PBEsol gives SrO2 (strontium dioxide) (space group Pa-3) an E_f of -1.93 eV per atom. In the lab, SrO2 (I4/mmm) shows a formation enthalpy of -2.188 eV/atom (298 K).
rev-vdW-DF2 predicts that the indium bismuth sulfide In5BiS9 (space group Cm) has an E_f of -0.62 eV per atom.
HSE06 predicts that LiIn3P2Te2 (space group P-4m2) has an E_f of -0.53 eV per atom.
SevenNet-l3i5 (machine-learned potential) predicts that intermetallic ZrFePd2 (space group I4/mmm) has an E_f of -0.48 eV per atom.
vdW-DF-C09 predicts that LiCd2GaTe4 (space group I-42m) has an E_f of -0.44 eV per atom.
r2SCAN+rVV10 predicts that Rb2TaNbO6 (space group Imm2) (remark: doubtful: it includes the strain energy of another functional's geometry) has an E_f of -2.80 eV per atom.
PET-OMat-S (machine-learned potential) gives CaSn4Se5 (space group R-3m) an E_f of -0.74 eV per atom.
r2SCAN predicts that Y3As2Bi (space group P-3m1) (P3m1 order with 33% unlike pairs) has an E_f of -1.59 eV per atom.
rVV10 gives the tin rhenium sulfide SnReS4 (space group P3m1) an E_f of -0.34 eV per atom.
PET-OMat-S (machine-learned potential) predicts that intermetallic CrMnPt4Al2 (space group P4mm) has an E_f of -0.68 eV per atom.
SevenNet-l3i5 (machine-learned potential) predicts that the nickel cadmium phosphide Ni5CdP (space group P4/mmm) has an E_f of -0.20 eV per atom.
HSE06 predicts that NbAs6O12 (space group R-3) (remark: doubtful: it includes the strain energy of another functional's geometry) has an E_f of -1.44 eV per atom.
PBEsol predicts that the hafnium zirconium nitride HfZrN2 (space group Pmmn) has an E_f of -1.98 eV per atom.
PBEsol gives intermetallic Ta3Cu5 (space group Cmmm) an E_f of 0.20 eV per atom.
PBEsol predicts that Hf4Fe4Au2Rh2AlIn3 (space group Fmm2) (remark: doubtful) has an E_f of -0.36 eV per atom.
PBEsol predicts that Cs3Rb2CuSbP (space group R3m) has an E_f of -0.30 eV per atom.
vdW-DF2 predicts that the lead tin telluride PbSnTe2 (space group Amm2) (remark: doubtful: it includes the strain energy of another functional's geometry) has an E_f of -0.24 eV per atom.
MACE-MPA-0 (machine-learned potential) gives Co6PdNi5 (space group Immm) an E_f of 0.03 eV per atom.
SevenNet-l3i5 (machine-learned potential) predicts that the titanium ruthenium nickel silicide Ti2RuNi2Si5 (space group I4mm) (I4mm order with 69% unlike pairs) (remark: doubtful: it relaxed to a cell whose proportions differ from the given one's by over 8%) has an E_f of -0.50 eV per atom.
SevenNet-l3i5 (machine-learned potential) predicts that FeSbP (space group Pmn21) has an E_f of -0.22 eV per atom.
PBEsol gives the lead molybdenum tungsten oxide Pb6MoW3O18 (space group R3) an E_f of -1.78 eV per atom.
r2SCAN predicts that Sr8InN4 (space group R-3m) has an E_f of -0.62 eV per atom.
PBEsol gives the magnesium mercury manganese telluride MgHgMn2Te4 (space group R3m) (remark: not the ground state) an E_f of -0.16 eV per atom.
r2SCAN predicts that the cobalt aluminum germanide CoAlGe (space group Imma) has an E_f of -0.20 eV per atom.
HSE06 predicts that the lead cadmium sulfide PbCd6S7 (space group R3m) has an E_f of -0.68 eV per atom.
BEEF-vdW predicts that Rb2ZnGeSe4 (space group P42/mcm) has an E_f of -0.71 eV per atom.
r2SCAN gives CoPtPdCu (space group F-43m) an E_f of -0.02 eV per atom.
PBEsol predicts that stannite-type copper cobalt tin selenide has an E_f of -0.19 eV per atom.
PBEsol gives NaMg2Zn2Bi3 (space group R-3m) an E_f of -0.13 eV per atom.
r2SCAN gives SrCaZnS3 (space group Cmcm) an E_f of -1.90 eV per atom.
PBEsol predicts that FeB2 (iron diboride) (space group Pmmn) has an E_f of -0.33 eV per atom.
PET-OMat-S (machine-learned potential) gives intermetallic Zr6MnSn2 (space group P-62m) an E_f of -0.39 eV per atom.